DFT results

At the r²SCAN level, a (010)-oriented MnAl2 surface (Fddd) (7.9 Å film) shows an electronic DOS in a window of about ±0.2 eV centered on the Fermi energy of 0.573 states/eV per atom, a spin polarization P close to the Fermi level of -36.02 % and a highest spin moment of any atom of 3.558 μB.

At the r²SCAN level, a (100)-oriented InTaO4 surface (Cmmm) (13.5 Å film) shows an ionisation energy of 7.31 eV.

At the PBEsol+DMFT level, MgCr4S8 (R-3m) shows a maximum dynamically screened moment of a d shell in the paramagnetic state of 2.892 μB and a max. d-shell μ_inst of 3.168 μB.

At the MACE-MPA-0 (machine-learned potential) level, a neutral Pd antisite on the Zn site (next to 2 Pd and 10 Zn) in PdZn7 (Fm-3m) (32-atom cell, Pd-rich) shows an E_f of -1.29 eV.

According to HSEsol+SOC, a (100)-oriented MgHfZn surface (P4/nmm) (9.6 Å film) (remark: doubtful: it includes the strain energy of another functional's geometry) has a surface energy of 1.50 J/m^2.

At the r2SCAN+rVV10 level, a (001)-oriented PdAu2Al6 surface (Immm) (6.3 Å film) (remark: doubtful) shows an electronic DOS in a window of about ±0.2 eV centered on the Fermi energy of 0.407 states/eV per atom.

At the HSE06 level, the (11-20) surface of Hg2ZnSe3 (P3m1) (8.4 Å film) shows a calculated smallest direct gap of 1.656 eV.

According to LDA, Sc2C (P-3m1) has an electronic DOS in a window of about ±0.4 eV centered on the Fermi energy of 0.868 states/eV per atom.

At the r²SCAN level, SrMg5 (P4/mmm) (remark: doubtful) shows an electronic DOS in a window of about ±0.4 eV centered on the Fermi energy of 0.428 states/eV per atom.

According to PBEsol, a (101) thin film of Ti3TaMn2 (about 11 Å thick (on the ordered crystal's own axes), with Cr for the outermost Mn) has a mean distance to the closest neighbouring atom of 2.508 Å, a height difference Δz between the highest and lowest atoms of 10.41 Å and a first-neighbor distance from a substitutional site to the film's host atoms of 2.474 Å.

According to PBEsol+U, Cr incorporated on the Sn sublattice in Sr2SnO4 (P4_2/ncm) (1 in 4) has a net spin magnetic moment per cell of 1.997 μB and a highest spin moment of any atom of 2.061 μB.

At the HSE06 level, Mg2Tl (P-62m) shows a calculated band gap E_g of 0.00 eV.

According to PBEsol, a (010)-oriented IrCuB surface (Fdd2) (9.9 Å film) has an electronic DOS in a window of about ±0.2 eV centered on the Fermi energy of 0.291 states/eV per atom.

At the r2SCAN+SOC level, NbTi2Si2C5 (P3m1) shows an electronic DOS in a window of about ±0.4 eV centered on the Fermi energy of 0.310 states/eV per atom.

At the r2SCAN+SOC level, a (010)-oriented NbV2W3Mo6 surface (Cmmm) (14.0 Å film) shows an E_vac − E_F of 4.18 eV.

At the HSE06 level, Na incorporated on the K sublattice in K2P2O5F2 (C2/c) (1 in 8) shows a calculated largest gap near E_F of 6.931 eV and a calculated highest occupied to lowest unoccupied eigenvalue gap of 6.931 eV.

According to r2SCAN0, the neutral O vacancy (site 3 of 6) in ZrTiGe4O12 (C2) (36-atom cell) has a calculated largest gap near E_F of 3.826 eV and a calculated highest occupied to lowest unoccupied eigenvalue gap of 3.826 eV.

At the r²SCAN level, Sc6HfZrO2 (Cm) shows an electronic DOS in a window of about ±0.4 eV centered on the Fermi energy of 0.991 states/eV per atom, a modulus of rigidity (Hill average) of 48.72 GPa, a modulus of elasticity (Hill average) of 123.9 GPa, a Sc3ZrO–Sc3HfO mixing energy (Cm endmembers as reference) of -0.468 meV/atom, a Hill-averaged Poisson ratio of 0.272 and a polycrystalline longitudinal sound velocity of 5.587 km/s.

At the HSE06 level, Sb incorporated on the Cd sublattice in CdB2GeO6 (R-3) (1 in 4) (remark: doubtful: the k-mesh, or the interpolation on it, may be too coarse) shows a calculated largest gap near E_F of 4.443 eV.

At the vdW-DF-C09 level, a (11-20)-oriented MgLaNi2Ga2 surface (P-3m1) (8.4 Å film) shows a calculated band gap E_g of 0.00 eV.

According to HSE06, In incorporated on the Pb sublattice (site 2 of 2) in LiTlPb2O6 (R3) (1 in 8) (remark: doubtful: it includes the strain energy of another functional's geometry) has a substitution energy E_sub of 0.12 eV.

At the SevenNet-0 (machine-learned potential) level, the neutral Cu vacancy (next to 9 Cu and 3 Rh) in RhCu5 (R32) (24-atom cell, Cu-rich) shows an E_f of 1.23 eV.

According to r2SCAN+SOC, Ga substituting for Si (9-fold site) in Nb5Si3 (Fmmm) (1 in 12) (remark: doubtful: it includes the strain energy of another functional's geometry) has a substitution energy E_sub of 0.78 eV.

According to r²SCAN, Cd incorporated on the Ag sublattice (site 3 of 4) in Ag4Zn8Ga (Pmm2) (6.25% Cd) has an electronic DOS in a window of about ±0.4 eV centered on the Fermi energy of 0.244 states/eV per atom.

At the r²SCAN level, a (10-10)-oriented Ga6SbAs5 surface (P31m) (6.1 Å film) shows a surface energy of 0.64 J/m^2.

According to HSE06, the (100) surface of Fe2NiAs (I4/mmm) (7.0 Å film) (remark: doubtful: the cells may be in different spin or electronic states, so their differences needn't come from the stated change) has an E_vac − E_F of 4.27 eV.

At the HSE06 level, a (11-20)-oriented TaTi2O6 surface (P-31m) (9.9 Å film) shows an EA of 3.75 eV.

At the r²SCAN level, S incorporated on the P sublattice (site 6 of 8) in InGaP2 (R3m) (12.5% S) shows a lattice parameter a of 4.012 Å, a lattice parameter c of 80.60 Å, an average bond length at the dopant site (4 nearest neighbors) of 2.591 Å and an atomic volume change ΔΩ/Ω_0 of 1.863 %.

At the WC level, Pt3Ni4 (R3m) shows a magnetic moment per atom of 0.51 μB per atom.

At the PBEsol level, C incorporated on the O sublattice (3-fold site) in M'-GdTaO4 (12.5% C) shows a calculated largest gap near E_F of 0.743 eV and a calculated highest occupied to lowest unoccupied eigenvalue gap of 0.319 eV.

According to r²SCAN, La2YScO6 (P21/c) has a ΔH_f of -3.85 eV atom⁻¹.

According to HISS+SOC, a (010)-oriented La2NiAgZn surface (P2_1/m) (6.7 Å film) has an electronic DOS in a window of about ±0.2 eV centered on the Fermi energy of 0.600 states/eV per atom.